Computed values

formula, space group, case, experiment, theory, result
MgCdZn₂Te₄, "P3m1, no. 156", -, -, r2SCAN, volume 31.5 Å³ per atom
TaCr4Al3, P4/mmm, -, -, r2SCAN, formation energy -0.10 eV per atom
Nb₂Mn, "I4/mmm, no. 139", -, -, PBEsol, density of states within about 0.2 eV of the Fermi level 0.543 states/eV per atom; mean Fermi velocity 5.660 10⁵ m/s; shear modulus (Hill average) 70.65 GPa; Young's modulus (Hill average) 191.2 GPa; elastic constant C11 347.9 GPa; elastic constant C12 157.3 GPa
PtAg₃, "Pm-3m, no. 221", -, -, PBEsol, bulk modulus 153 GPa
HfNb11, Immm, -, -, r2SCAN, density 9.084 g/cm³; mean distance to the nearest neighbour 2.819 Å; lattice constant a 4.689 Å; lattice constant b 9.402 Å; lattice constant c 9.954 Å; mean distance from the Hf site to its 8 nearest neighbours 2.927 Å
Fe₃Pt, "P2/m, no. 10", -, -, EAM (force field), bulk modulus 243 GPa
Cu₂CdGeS₂Te₂, "Fmm2, no. 42", "+1.5% uniaxial strain along [001], other dimensions held", -, SOGGA, "energy relative to the unstrained cell 1.148 meV/atom; uniaxial stress, positive in tension 1.194 GPa"
W₂MoSiC₄, "P3m1, no. 156", -1% biaxial strain in the (0001) plane, -, HISS, density of states within about 0.4 eV of the Fermi level 0.363 states/eV per atom
La₄AsTe₃, "R-3m, no. 166", -, -, r2SCAN, formation energy -1.88 eV per atom
PbCrF₆, "I4/mmm, no. 139", on the lattice of PbMoF6, -, PBEsol, bulk modulus 37 GPa
Pd₃PtCu₄, "Im-3m, no. 229", -, -, OFR2, density of states within about 0.4 eV of the Fermi level 1.140 states/eV per atom
scandium sesquioxide, "R-3c, no. 167", -, Sc2O3 (Ia-3): formation enthalpy -1906.7 kJ/mol (298 K), PBEsol, formation energy -3.63 eV per atom